Computed values

[r2SCAN+rVV10] Ru(0001), with a quarter layer of O in hcp hollows (2×2), surface Ru atom (bonded to O and 9 Ru, and to C of the adsorbate; 1.0 Å below the adsorbate-free surface's top heavy atom; one of 2 alike) beside reacted AlMe3 (split into C2H6Al (on O and Ru) and CH3 (on Ru)), coverage 0.99 per nm² (remark: other products may be lower): bond length Ru-O = 2.05 Å, shortest bond length Ru-Ru = 2.56 Å, longest bond length Ru-Ru = 2.88 Å, bond length Ru-C (to the adsorbate) = 2.24 Å